compound	symmetry	functional	mean Bader charge on lanthanum atoms [e]	mean Bader charge on rhodium atoms [e]	mean Bader charge on gold atoms [e]	mean Bader charge on germanium atoms [e]
La2Rh4AuGe3	P-4m2	r2SCAN meta-GGA	1.64	-0.70	-0.60	0.04